First-principles data

formula; space group; case; method; remark; result; observed
Nb1 O1; #221; biaxially strained by -2% in the (001) plane; DFT-PBE; -; calculated band gap 0.0 eV; unstrained Nb1 O1 (NaCl type, Pm-3m): band gap = 0 eV (a metal, no gap)
Ba1 Ca1 O6 Ti2; #99; -; RPBE; doubtful; electron effective mass 0.72 m_e; -
Cu1 Na1 O1; #139; biaxially strained by -3.6% in the (001) plane; HSE06+D3(BJ); -; calculated band gap 2.5 eV; -
low-temperature 4H-SrMnO3; -; under biaxial strain of +3% in the (001) plane, other dimensions fixed; DFT-PBEsol; not the ground state; magnetic moment 0.6 μB/atom; -
wolframite-type ScNbO4; -; biaxially strained by +2% in the (001) plane; DFT-r2SCAN; -; "hole mass (harmonic mean over directions) 2.475 m_e; energy relative to the unstrained cell 7.950 meV/atom; mean in-plane stress, positive in tension 5.609 GPa"; -
Na1 Te2 Tl1; #119; -; DFT-r2SCAN; -; volume 32 Å³/atom; -
Ag3 O4 V1; #15; -; DFT-PBE; -; hole mass (harmonic mean over directions) 1.262 m_e; -
CdHgZnSe3; P3m1; -; Stillinger-Weber (force field); -; volume 26 Å³/atom; -
Nd1 Ni1 O4 Sr1; #63; -; PBE+U; -; formation energy -2.6 eV/atom; -
Fe1 Sb1 Te4; #10; -; rev-vdW-DF2; -; "shortest distance from Te to its first shell of neighbours 2.570 Å; longest distance from Te to its first shell of neighbours 2.597 Å"; -
h-BN; #194; shear strain of +1.5% between the [11-20] and [1-100] directions; optB88-vdW; -; electron effective mass 0.55 m_e; -
CsLiMoO4; I-4; -; DFT (LDA); -; formation energy -2.4 eV/atom; -